AlF3 in its bulk form (space group R-3c), etch reaction AlF3(s) + 3 Hacac(g) → Al(acac)3(g) + 3 HF(g) by r²SCAN+rVV10 -> energy of the overall reaction per atom removed 2.22 eV
TaC (space group Fm-3m), Al on C's site by r2SCAN (remark: not checked against measurements) -> solution energy of Al relative to bulk Al and diamond 5.99 eV